r2SCAN meta-GGA run on AgPdO2 [Pmmm] finished: G = 21.2 GPa, elastic modulus = 60.3 GPa, Poisson's ratio σ = 0.43, density = 7.50 g cm⁻³, bulk modulus B = 131 GPa, universal anisotropy index (5G_V/GR + KV/KR − 6) = 7.1
r2SCAN meta-GGA run on La₂Pd₃ZnP₄ [P4̄m2, #115] finished: ⟨ε2^inter⟩ (800–2500 nm) = 28
r2SCAN meta-GGA run on VRhGa [P63/mmc] finished: reflectivity (450 nm) = 58 %, reflectivity (550 nm) = 61 %, reflectivity (633 nm) = 62 %, reflectivity (650 nm) = 62 %
r2SCAN meta-GGA run on Ac₃Cu₂RhO₉ [C2/m, #12] finished: V/N = 12.5 Å3/atom
r2SCAN+rVV10 run on Cs₂CeHoSe₄ [P3̄m1, #164] finished: ΔEf = -2.02 eV atom⁻¹
r2SCAN meta-GGA run on Ti3ZnIn [C2/m] finished: absolute value of the nuclear quadrupole coupling constant of indium = 142 MHz, In NQR frequency ν_NQR (highest line) = 23.6 MHz
r2SCAN+rVV10 run on C₆H₃Br₃O₂ [P2₁2₁2₁, #19] finished: me*[001] = 0.65 mₑ, me* along b = 1.0 mₑ, me* along a = 2.4 mₑ
r2SCAN meta-GGA run on Ca₂MgZn₄Ga₃ [P4̄m2, #115] finished: closest Zn–Ga contact distance = 2.46 Å, closest Mg–Zn contact distance = 2.64 Å, closest Ca–Ga contact distance = 3.20 Å